DFT-PBEsol run on niobium telluride Nb3Te4 in P6_3/m, hexagonal, chlorine at the tellurium position (6-fold site), 1/16 substitution finished: density of states within about 0.4 eV of the Fermi energy = 0.382 states/eV per atom
HISS run on Mg-In compound MgIn7 in Fm-3m, cubic (remark: doubtful) finished: density of states within about 0.4 eV of the Fermi energy = 0.456 states/eV per atom
TM run on Ir2Rh in P-3m1, (0001) surface, 13.2 Å film finished: vacuum work function = 5.52 eV
DFT-r2SCAN run on Pd-Cu-Zn compound PdCu5Zn6 in Cmmm, orthorhombic, neutral copper vacancy (site 2 of 3), 36 atoms per supercell finished: average outward displacement of the defect's nearest neighbors = -0.028 Å, maximum host-atom displacement = 0.075 Å
SG4 run on orthorhombic YInO3(001), 5.5 Å thin film finished: VBM depth below vacuum = 5.79 eV
DFT-r2SCAN run on Ta-Zn compound TaZn7 in Fm-3m, cubic, mercury at the zinc position (next to 12 Zn), 1/28 substitution finished: cell length a = 7.832 Å, doped-site bond distance d_avg, averaged over the 12 nearest neighbours = 2.830 Å, relative change in volume per atom = 1.513 %
WC run on cesium sodium fluoride CsNa2F3 in Immm, orthorhombic, (010)-oriented surface, 4.6 Å thin film finished: theoretical bandgap = 5.30 eV
DFT-PBEsol run on Sc-Ag-Ga compound Sc2AgGa2 in P4/mbm, tetragonal, (100)-oriented surface, 13.4 Å thin film finished: E_surf = 1.64 J/m²
DFT-PBEsol run on Ti6C2O(001) in P4_2/mnm, tetragonal, 4.6 Å thin film finished: E_surf = 3.28 J/m²
DFT-HSE06 run on potassium silver cobalt hydride K2AgCoH6 in P-3m1, trigonal finished: theoretical bandgap = 3.39 eV
DFT-r2SCAN run on BaMgAg2V2O8 in P-3, trigonal finished: cell length a = 5.509 Å, lattice constant c = 7.216 Å
r2SCAN+SOC run on L21 ScAg2In, neutral silver vacancy, 64 atoms per supercell (remark: doubtful) finished: density of states within about 0.4 eV of the Fermi energy = 0.434 states/eV per atom
DFT-r2SCAN run on Mg-Ni-Au compound MgNiAu6 in P4/mmm, tetragonal finished: density of states within about 0.4 eV of the Fermi energy = 0.441 states/eV per atom
MGGAC run on Zr3Ti3GeSi2(10-10) in P-62m, hexagonal, 12.2 Å thin film finished: density of states within about 0.2 eV of the Fermi energy = 0.838 states/eV per atom
DFT-r2SCAN run on magnesium hafnium titanium nitride Mg3HfTi2N6 in C2/m, monoclinic finished: B_0 = 212 GPa
optPBE-vdW run on Rh-Pt-Al compound RhPt4Al5 in P4/m, tetragonal finished: density of states within about 0.2 eV of the Fermi energy = 0.347 states/eV per atom
DFT (LDA) run on zinc nickel phosphide Zn4NiP7 in P1, triclinic, near configuration (remark: doubtful: it includes the strain energy of another functional's geometry) finished: binding energy E_b of the defect pair (negative for attraction) = -1.899 eV
DFT (LDA) run on niobium tungsten molybdenum telluride NbW2MoTe8 in Pmm2, orthorhombic, iodine at the tellurium position (next to 1 Nb and 2 W), 1/16 substitution finished: substitutional energy = -0.84 eV
DFT-PBEsol run on V4Co3Os in Im-3m finished: density of states within about 0.4 eV of the Fermi energy = 1.113 states/eV per atom, spin polarization near the Fermi level = 30.53 %, Voigt–Reuss–Hill shear modulus = 83.88 GPa, Young's modulus E in the Hill approximation = 226.1 GPa, maximum site-projected spin moment = 1.249 μB, MAE per atom (> 0 for easy axis) = 0.000 meV per atom
MACE-MPA-0 (machine-learned potential) run on Cr2InTe4 in I41/amd, Ni substituting for Cr, 1 in 8 finished: substitutional energy = 0.34 eV
MACE-MPA-0 (machine-learned potential) run on ordered CdSe0.5Te0.5(010) in Pmc2_1, orthorhombic, 7.7 Å thin film finished: E_surf = 0.15 J/m²
DFT-r2SCAN run on hafnium nickel germanide Hf3NiGe2 in Pnma, orthorhombic, (100)-oriented surface, 10.6 Å thin film finished: E_surf = 1.91 J/m²
SevenNet-l3i5 (machine-learned potential) run on W-Al compound W2Al in P-3m1, trigonal, (11-20)-oriented surface, 11.1 Å thin film finished: E_surf = 2.57 J/m²
DFT-r2SCAN run on MgMnHfSe4 in Imma, Bi substituting for Mn, 1 in 4 finished: substitutional energy = 1.80 eV
DFT-r2SCAN run on ordered In0.75Ga0.25 in Pm-3m, cubic finished: volume per atom = 24.2 Å³ per atom
DFT-HSE06 run on ruthenium iridium oxide RuIr3O8 in R-3, rhombohedral, neutral ruthenium-on-iridium antisite, 24 atoms per supercell finished: density of states within about 0.4 eV of the Fermi energy = 0.448 states/eV per atom
DFT-HSE06 run on Ta4AuC2As(11-20) in P-6m2, hexagonal, 8.1 Å thin film finished: density of states within about 0.2 eV of the Fermi energy = 0.403 states/eV per atom
vdW-DF3-opt1 run on cadmium mercury zinc telluride Cd2Hg3Zn2Te7 in Cm, monoclinic, neutral tellurium vacancy (site 3 of 7), 42-atom supercell, elemental reference states (remark: doubtful: it includes the strain energy of another functional's geometry) finished: E_form = 1.80 eV
DFT-r2SCAN run on sodium thulium sulfide NaTmS2 in R-3m, rhombohedral finished: maximum site-projected spin moment = 1.896 μB
TM run on YSc2Hf3N6 in C2/m finished: density of states within about 0.4 eV of the Fermi energy = 0.237 states/eV per atom
SCAN run on strontium magnesium iodide SrMg2I6, bromine at the iodine position (next to 2 Mg and 1 Sr) in a sheet, 1/18 substitution finished: VBM depth below vacuum = 6.84 eV
MS-B86bl run on Rh-Co-Ni-Al compound RhCoNiAl3 in P3m1, trigonal, indium at the aluminum position (next to 6 Al, 3 Co, 2 Ni and 3 Rh), In doping level: 5.56% (remark: doubtful) finished: total spin moment m_s of the cell = 8.357 μB